When titanium monoselenide (Pnma, #62) is calculated with GGA-PBEsol, the formation energy is -1.2 eV/atom. In the lab, TiSe (phase not stated) shows a formation enthalpy of -222 kJ/mol (298.15 K, provisional value, uncertainty 42 kJ/mol, phase homogeneity range uncertain, calorimetry). We ran GGA-PBE on the (001) NaCl-type lanthanum antimonide surface (slab thickness = 12.9 Å) and found that its density of states within about 0.2 eV of the Fermi level is 0.120 states/eV per atom. We ran DFT-LDA on a freestanding sheet of titanium disulfide (P-3m1, #164) (2-layer) and found that its cleavage energy is 0.4 J/m2. We ran GGA-PBE on the (10-10) surface of BaSr2O3 (P-3m1) (12.8 Å film) (remark: doubtful: it includes the strain energy of another functional's geometry) and found that its surface energy is 1.3 J/m2. When a (110)-oriented film of CuY (≈7-Å-thick layer) is calculated with GGA-PBEsol, the work function is 3.2 eV. We ran GGA-PBEsol on the Ga_Mo defect in MoTaO4 (P-6m2, #187) (1-in-4 replacement) (remark: doubtful) and found that its density of states within about 0.4 eV of the Fermi level is 0.472 states/eV per atom. When the neutral V_N defect in AlInN2 (I-42d, #122) (pure-element reservoirs, 32-atom supercell) is calculated with GGA-PBE, the formation energy is 2.9 eV. When NaCl-type indium phosphide is calculated with r²SCAN (remark: doubtful), the density of states within about 0.4 eV of the Fermi level is 0.439 states/eV per atom. We ran GGA-PBE on zinc metastannate (C2/m, #12) and found that its bulk modulus is 118 GPa. When the (110) AlAuLaMg surface (F-43m, #216) (slab thickness = 7.6 Å) is calculated with GGA-PBE, the mean distance to the nearest neighbour is 2.971 Å, the distance between the film's outermost nuclei is 5.840 Å and the shortest distance between two atoms is 2.923 Å. When a freestanding sheet of C2As2Te (P-3m1, #164) (2-layer) is calculated with r2SCAN+D3(BJ), the density of states within about 0.2 eV of the Fermi level is 0.203 states/eV per atom. When the In_Si defect in β-molybdenum disilicide (P6_222, #180) (1-in-18 replacement) is calculated with PET-MAD-S 1.6 (machine-learned potential), the substitution energy is 1.8 eV. When a (010)-oriented film of SrBa (t_film ≈ 13 Å, surface ∥ parent {110}_cubic, outermost Ba → K) is calculated with GGA-PBEsol, the mean distance to the nearest neighbour is 4.077 Å, the height between the outermost atoms is 11.41 Å and the distance from a replaced site to the nearest atom of the rest of the film is 4.244 Å. When the Cd_Ga defect (site 2 of 2) in Ga2In2SSe3 (P3m1, #156) (1-in-8 replacement) is calculated with r2SCAN+rVV10 (remark: doubtful: the moment doesn't fit the electron count, so bands are partly filled on this k-mesh), the computed widest gap near the Fermi level is 0.663 eV and the computed gap between filled and empty levels is 0.000 eV. We ran DFT-LDA on the neutral V_Zn defect in Sn2ZnMgO6 (R3, #146) (simulation box of 40 atoms) and found that its computed widest gap near the Fermi level is 2.284 eV and its computed gap between filled and empty levels is 0.000 eV. When the P_Te defect (site 2 of 2) in mitrofanovite Pt3Te4 (1-in-16 replacement) is calculated with PBE+D3(BJ), the density of states within about 0.4 eV of the Fermi level is 0.363 states/eV per atom. When the (11-20) Zr2Hf2C3N surface (R-3m, #166) (slab thickness = 6.5 Å) is calculated with DFT-LDA, the density of states within about 0.2 eV of the Fermi level is 0.355 states/eV per atom. When AlInLi2Se4 (I-4, #82) is calculated with HSE06@PBE, the computed widest gap near the Fermi level is 3.110 eV and the computed gap between filled and empty levels is 3.110 eV. When MoWSi4 (Cmmm, #65) is calculated with r2SCAN+rVV10 (remark: doubtful: it includes the strain energy of another functional's geometry), the formation energy is -0.4 eV/atom. We ran GGA-PBEsol on the (110) InLi surface (Pm-3m, #221) (slab thickness = 14.2 Å) and found that its work function is 3.5 eV. When SnNi2Nb8Si (P422, #89) is calculated with BLYP, the formation energy is -0.1 eV/atom. When the (0001) SnCu3 surface (P6_3/mmc, #194) (slab thickness = 8.5 Å) is calculated with GGA-PBE (remark: doubtful: it includes the strain energy of another functional's geometry), the surface energy is 1.0 J/m2. When the (010) NiPtSi2 surface (Pmc2_1, #26) (slab thickness = 22.9 Å) is calculated with DFT-LDA, the work function is 5.0 eV. We ran GGA-PBE on Os2P2NCl (Pc, #7) and found that its computed band gap is 0.2 eV. We ran PET-OMat-S+D3(BJ) (machine-learned potential) on the neutral Te_i defect in Sr2Li2CTe (Pmn2_1, #31) (pure-element reservoirs, 24-atom supercell) and found that its formation energy is -0.6 eV. When the Ge_P defect (site 1 of 2) in Al2PAs (R3m, #160) (1-in-8 replacement) is calculated with GGA-PBEsol (remark: doubtful: the moment doesn't fit the electron count, so bands are partly filled on this k-mesh), the net spin moment of the cell is 0.548 μB and the largest spin moment on one atom is 0.109 μB. We ran r²SCAN on a (110)-oriented film of tantalum carbide (thickness of about 8 Å, with substitution of the outermost Ta by Nb) and found that its density of states within about 0.2 eV of the Fermi level is 0.454 states/eV per atom. When W3NbS8 (Pm, #6) is calculated with PET-OMAD-S (machine-learned potential) (remark: doubtful: it includes the strain energy of another functional's geometry), the formation energy is -0.8 eV/atom. When the (010) NbTiB2 surface (Amm2, #38) (slab thickness = 6.5 Å) is calculated with GGA-PBEsol, the density of states within about 0.2 eV of the Fermi level is 0.769 states/eV per atom. When a (100)-oriented film of protactinium diantimonide (thickness of about 9 Å, with substitution of the outermost Sb by P) is calculated with GGA-PBEsol, the ionization potential is 4.4 eV. We ran PET-OMAD-S+D3(BJ) (machine-learned potential) on the neutral V_O defect (site 1 of 8) in silica (P1, #1) (24-atom host supercell, Si-rich regime) and found that its formation energy is 1.3 eV. When the (001) rock-salt cesium chloride surface (Fm-3m, #225) (slab thickness = 10.3 Å) is calculated with PBE+D3, the surface energy is 0.2 J/m2.